Calculated properties

1. Ag7NbS6 (space group P1): r2SCAN formation energy from the elements -0.34 eV per atom
2. Hf3TiFe4 (space group P4/mmm): r2SCAN formation energy from the elements -0.13 eV per atom